formula & symmetry & method & formation energy [eV per atom] \\
\hline
ordered W$_{0.5}$Mo$_{0.5}$N & #194 & MACE-MPA-0 (machine-learned potential) & -0.34 \\